SnSSe (P3m1, no. 156); PBE0@PBE; computed smallest direct gap: 2.204 eV